Computed values

Q: What does r2SCAN+rVV10 give for AgAuBr4 (C2/c, monoclinic)?
A: The distance to the convex hull is 0.0 meV atom⁻¹, the cohesion energy is 2.44 eV/atom, the mass density is 6.24 g/cm^3 and the formation energy per atom including spin-orbit coupling is -0.292 eV/atom.

Task: estimate the r2SCAN result for Y3Zn2 (P4/mbm, tetragonal).
Answer: bare conduction-electron plasma energy E_p 2.28 eV, lowest principal unscreened plasma frequency 1.66 eV, position of the lowest plasmon resonance 6.52 eV, plasmonic quality factor −ε_1/ε_2 at 633 nm 0.71, opaque-surface solar absorptance α_sol 39 % and daylight transmittance of a 10 nm film 43 %

Q: What does r2SCAN+rVV10 give for Ba2UNpS6 (P21/c)?
A: The average partial charge on barium by Bader partitioning is 1.52 e, the average partial charge on uranium by Bader partitioning is 2.17 e, the average partial charge on neptunium by Bader partitioning is 1.92 e and the average partial charge on sulfur by Bader partitioning is -1.19 e.

Q: What does r2SCAN give for Hf2Rh5As (Pbam, orthorhombic)?
A: The orbital-resolved DOS at E_F for Hf 5d (eV⁻¹ per Hf atom) is 0.014, the orbital-resolved DOS at E_F for Rh 4d (eV⁻¹ per Rh atom) is 0.091, the orbital-resolved DOS at E_F for As 4s (eV⁻¹ per As atom) is 0.003 and the orbital-resolved DOS at E_F for As 4p (eV⁻¹ per As atom) is 0.020.

Task: estimate the r2SCAN result for Ba2Ga7Al (P-4m2, tetragonal).
Answer: average volume of barium atoms by Bader partitioning 26.0 Å^3, average volume of gallium atoms by Bader partitioning 22.2 Å^3 and average volume of aluminum atoms by Bader partitioning 16.1 Å^3

Task: estimate the r2SCAN result for Fr2ReF7 (C2/c, monoclinic).
Answer: V/N 19.5 A^3/atom

Task: estimate the r2SCAN+rVV10 result for MgSnGe2Cl8 (P-1, triclinic).
Answer: conduction-band effective mass 1.20 m_e

Task: estimate the r2SCAN result for RaPdO3 (P6_3/mmc, hexagonal).
Answer: conduction-band effective mass 1.30 m_e

Q: What does r2SCAN+U give for Ni2MnRhO6 (R3, rhombohedral)?
A: The Pugh ratio (K/G) is 2.04, the v_l is 7.40 km/s, the shear sound velocity is 4.03 km/s, the average sound velocity is 4.49 km/s, the Debye temp. is 626 K and the amorphous limit of the lattice thermal conductivity is 1.9 W/(m·K).

Q: What does r2SCAN give for Li2CdSiS4 (I-4, tetragonal)?
A: The m_e* in the ab plane is 0.38 m_e and the m_e*[001] is 0.45 m_e.

Q: What does r2SCAN give for Zr3Ti2Cu3 (Immm, orthorhombic)?
A: The DOS at E_F is 0.87 per eV per atom.

Task: estimate the r2SCAN shifted to the HSE06 gap result for Zn2SnTa2O8 (C2/c).
Answer: refractive index for 589 nm light polarised parallel to the b-axis 2.24, n(589 nm) at 15° from c 2.26 and n (λ = 589 nm, E at 17° to a) 2.32

Q: What does r2SCAN+rVV10 give for Na2HgSiS4 (I-4)?
A: The electron density-of-states effective mass is 0.36 m_e, the CB effective density of states at 300 K is 5.4e+18 cm^-3, the E_CB2 − E_CB1 is 1.47 eV, the m_h is 1.7 m_e, the effective hole mass for density of states calculations is 2.8 m_e and the effective density of states for holes at T = 300 K is 1.2e+20 cm^-3.

Task: estimate the r2SCAN+rVV10 result for CmAtBr2 (C2/m, monoclinic).
Answer: effective density of states for holes at T = 300 K 4.6e+19 cm^-3 and energy separation to the next valence band of the same spin 0.11 eV

Q: What does r2SCAN give for Zr6PtSb2 (P-62m, hexagonal)?
A: The DOS at E_F is 0.65 per eV per atom.

Task: estimate the r2SCAN+rVV10 result for Ba2Sr4As3O2 (I4/mmm, tetragonal).
Answer: bare conduction-electron plasma energy E_p 1.51 eV, lowest principal unscreened plasma frequency 0.42 eV, position of the lowest plasmon resonance 0.90 eV, width of the transparency window above the plasmon 1.14 eV, opaque-surface solar absorptance α_sol 76 % and daylight transmittance of a 10 nm film 85 %

Q: What does r2SCAN give for La2BiCuS5 (Pnma)?
A: The theoretical direct band gap is 1.25 eV and the theoretical energy gap including spin-orbit interaction is 1.16 eV.

Task: estimate the r2SCAN result for Ca3Si2O7 (tricalcium disilicate) (Ima2, orthorhombic).
Answer: C44 54.1 GPa, C55 43.6 GPa and C66 57.7 GPa

Q: What does r2SCAN give for Y3AgIn5 (P-62m, hexagonal)?
A: The bare conduction-electron plasma energy E_p is 3.20 eV, the lowest principal unscreened plasma frequency is 2.85 eV, the position of the lowest plasmon resonance is 12.11 eV, the opaque-surface solar absorptance α_sol is 44 %, the daylight transmittance of a 10 nm film is 21 % and the hyperbolic window width is 0.00 eV.

Q: What does r2SCAN give for Sr2AuSi2 (C2/m, monoclinic)?
A: The worst-axis resistivity scaling figure of merit ρ_0 × λ is 65.5 ×10⁻¹⁶ Ω m².

Q: What does r2SCAN give for Nb6FeRu5 (C2/m)?
A: The Nb 4d PDOS per atom integrated over occupied states is 4.1, the mean energy of the filled niobium 4d states measured from the Fermi level is -3.19 eV, the Fe 3d PDOS per atom integrated over occupied states is 6.8, the mean energy of the filled iron 3d states measured from the Fermi level is -2.57 eV, the Ru 4d PDOS per atom integrated over occupied states is 7.2 and the mean energy of the filled ruthenium 4d states measured from the Fermi level is -3.40 eV.

Q: What does r2SCAN give for MoFe2P12 (Pbcn, orthorhombic)?
A: The conduction-band effective mass is 0.66 m_e.

Task: estimate the r2SCAN result for Sr2Pd3PtSb4 (P-4m2, tetragonal).
Answer: formation enthalpy -0.83 eV/atom

Q: What does r2SCAN give for CaZn2(AsO4)2 (P-1)?
A: The energy separation ΔE to the next valence band is 0.01 eV.